Within LAK on r2SCAN geometries, an O atom (bonded to 2 In and 2 Zn at 1.93 to 2.29 Å) in non-crystalline In–Ga–Zn oxide with [In]:[Ga]:[Zn] = 3:1:2 (defect-free, quenched sample 3) (remark: such values missed their lab check; a learned potential made the glass) is found to have an electric quadrupole coupling constant C_Q of the O-17 nucleus of -1.80 MHz.
Within HSE06 on r2SCAN geometries, an O atom (bonded to 4 In; 2.48 Å from the defect) at an O vacancy (charge +2; the missing O was bonded to 4 In; nearest metals In at 2.0 Å, In at 2.2 Å, In at 2.3 Å, In at 3.0 Å and Ga at 3.2 Å) in amorphous In-Ga-O with In:Ga = 3:1 (remark: such values missed their lab check; a learned potential made the glass) is found to have an electric quadrupole coupling constant C_Q of the O-17 nucleus of -3.02 MHz.
An O atom (bonded to 1 In, 2 Ga and 1 Zn; 3.30 Å from the defect) at an O vacancy holding two H (charge 0; as two H on metals; the missing O was bonded to 1 In and 3 Zn; nearest metals Zn at 1.9 Å, In at 2.0 Å, Zn at 2.1 Å, Zn at 2.9 Å and Zn at 3.1 Å) in low-density a-InGaZnO4 model with ρ = 4.75 g·cm⁻³ was studied in HSE06 on r2SCAN geometries (remark: such values missed their lab check; a learned potential made the glass; the sign means little, as η is near 1), where its electric quadrupole coupling constant C_Q of the O-17 nucleus equals -3.49 MHz.
An O atom (bonded to 3 In and 1 Zn at 1.97 to 2.28 Å) in non-crystalline In–Ga–Zn oxide with [In]:[Ga]:[Zn] = 5:1:3 (defect-free, quenched sample 4) was studied in r2SCAN with semicore states (remark: such values missed their lab check; a learned potential made the glass), where its electric quadrupole coupling constant C_Q of the O-17 nucleus equals 2.30 MHz.
An O atom (bonded to 3 Ga; 2.84 Å from the defect) at an O vacancy holding two H (charge 0; as two H on metals; the missing O was bonded to 2 Ga and 1 Zn; nearest metals Ga at 1.9 Å, Ga at 2.0 Å, Zn at 2.2 Å, Ga at 3.1 Å and Ga at 3.2 Å) in non-crystalline In–Ga–Zn oxide with [In]:[Ga]:[Zn] = 1:3:2 was studied in HSE06 on r2SCAN geometries (remark: such values missed their lab check; a learned potential made the glass), where its electric quadrupole coupling constant C_Q of the O-17 nucleus equals 6.44 MHz.
An O atom (bonded to 1 Ga and 3 Zn; 3.18 Å from the defect) at an O vacancy holding two H (charge +2; as one H on metal and a hydroxyl; the missing O was bonded to 2 Ga and 1 Zn; nearest metals Ga at 1.7 Å, Ga at 2.1 Å, Zn at 2.2 Å, Zn at 3.3 Å and Zn at 3.5 Å) in amorphous Ga-Zn-O with Ga:Zn = 1:1 was studied in HSE06 on r2SCAN geometries (remark: such values missed their lab check; a learned potential made the glass), where its electric quadrupole coupling constant C_Q of the O-17 nucleus equals 3.38 MHz.
Within HSE06 on r2SCAN geometries, an O atom (bonded to 1 In and 2 Ga; 3.39 Å from the defect) at interstitial H (charge +1; as a hydroxyl; nearest metals Ga at 2.4 Å, Ga at 2.5 Å, Ga at 2.6 Å, Ga at 2.6 Å and In at 2.7 Å) in non-crystalline In–Ga–Zn oxide with [In]:[Ga]:[Zn] = 1:4:1 (remark: such values missed their lab check; a learned potential made the glass; the sign means little, as η is near 1) is found to have an electric quadrupole coupling constant C_Q of the O-17 nucleus of 4.49 MHz.
Within LAK on r2SCAN geometries, an O atom (bonded to 3 In and 1 Ga; 3.83 Å from the defect) at interstitial H (charge -1; as a hydroxyl; nearest metals In at 2.5 Å, In at 2.6 Å, In at 2.8 Å, In at 2.8 Å and Zn at 3.4 Å) in non-crystalline In–Ga–Zn oxide with [In]:[Ga]:[Zn] = 10:1:1 (remark: such values missed their lab check; a learned potential made the glass; it may ionize in a larger cell; metals trap two of the electrons, and in HSE06 such forms are almost never as stable as charge +1) is found to have an electric quadrupole coupling constant C_Q of the O-17 nucleus of 2.26 MHz.
Within r2SCAN with semicore states, an O atom (bonded to 2 In and 1 Ga at 1.87 to 2.10 Å) in non-crystalline In–Ga–Zn oxide with [In]:[Ga]:[Zn] = 2:1:1 (defect-free, quenched sample 6) (remark: such values missed their lab check; a learned potential made the glass) is found to have an electric quadrupole coupling constant C_Q of the O-17 nucleus of 4.74 MHz.
An O atom (bonded to 2 In and 2 Zn; 3.03 Å from the defect) at interstitial H (charge -1; as a hydroxyl; nearest metals Zn at 2.5 Å, Zn at 2.5 Å, In at 2.5 Å, Zn at 2.6 Å and Zn at 2.8 Å) in amorphous In-Zn oxide (In:Zn = 1:2) was studied in LAK on r2SCAN geometries (remark: such values missed their lab check; a learned potential made the glass; metals trap two of the electrons, and in HSE06 such forms are almost never as stable as charge +1), where its electric quadrupole coupling constant C_Q of the O-17 nucleus equals 2.36 MHz.
An O atom (bonded to 1 In and 3 Zn; 2.73 Å from the defect) at an O vacancy (charge +2; the missing O was bonded to 1 In and 3 Zn; nearest metals Zn at 1.9 Å, In at 2.1 Å, Zn at 2.2 Å, Zn at 3.1 Å and Zn at 3.2 Å) in amorphous In-Zn-O with In:Zn = 1:1 was studied in r2SCAN (remark: such values missed their lab check; a learned potential made the glass), where its electric quadrupole coupling constant C_Q of the O-17 nucleus equals 2.78 MHz and its quadrupolar asymmetry equals 0.57.
An O atom (bonded to 3 Ga; to 4 Ga without the defect; 3.02 Å from the defect) at interstitial H (charge -1; as a hydroxyl; nearest metals Ga at 2.6 Å, Ga at 2.6 Å, Ga at 2.8 Å, Ga at 2.8 Å and Ga at 2.9 Å) in amorphous Ga2O3 was studied in HSE06 on r2SCAN geometries (remark: such values missed their lab check; a learned potential made the glass; metals trap two of the electrons, and in HSE06 such forms are almost never as stable as charge +1), where its electric quadrupole coupling constant C_Q of the O-17 nucleus equals -3.52 MHz.
An O atom (neighbours Ga at 1.85 Å (which has 4 O), Ga at 1.92 Å (4 O), Ga at 1.99 Å (4 O); 2.22 Å from the defect) at an O vacancy (charge +2; the missing O was bonded to 4 Ga; nearest metals Ga at 1.9 Å, Ga at 2.1 Å, Ga at 2.2 Å, Ga at 2.4 Å and Ga at 3.6 Å) in amorphous Ga-Zn oxide (Ga:Zn = 5:1) was studied in LAK on r2SCAN geometries (remark: such values missed their lab check; a learned potential made the glass), where its electric quadrupole coupling constant C_Q of the O-17 nucleus equals 6.00 MHz and its quadrupolar asymmetry equals 0.70.
Within HSE06 on r2SCAN geometries, an O atom (bonded to 2 In and 2 Zn; 3.91 Å from the defect) at interstitial H (charge +1; as a hydroxyl; nearest metals Zn at 2.2 Å, Zn at 2.4 Å, Zn at 2.5 Å, Ga at 2.5 Å and In at 2.7 Å) in amorphous In-Ga-Zn oxide (In:Ga:Zn = 1:1:2) (remark: such values missed their lab check; a learned potential made the glass; the sign means little, as η is near 1) is found to have an electric quadrupole coupling constant C_Q of the O-17 nucleus of -1.79 MHz.
An O atom (bonded to 2 In and 2 Ga at 1.86 to 2.49 Å) in amorphous In-Ga-Zn oxide (In:Ga:Zn = 3:2:1) (defect-free, quenched sample 1) was studied in LAK on r2SCAN geometries (remark: such values missed their lab check; a learned potential made the glass; the sign means little, as η is near 1), where its electric quadrupole coupling constant C_Q of the O-17 nucleus equals -2.93 MHz.
An O atom (bonded to 1 Ga and 2 Zn; 3.29 Å from the defect) at an O vacancy holding one H (charge +1; as H on metal; the missing O was bonded to 1 Ga and 2 Zn; nearest metals Zn at 1.9 Å, Ga at 1.9 Å, Zn at 2.3 Å, Zn at 3.5 Å and In at 3.6 Å) in non-crystalline In–Ga–Zn oxide with [In]:[Ga]:[Zn] = 1:1:4 was studied in HSE06 on r2SCAN geometries (remark: such values missed their lab check; a learned potential made the glass), where its electric quadrupole coupling constant C_Q of the O-17 nucleus equals 5.88 MHz.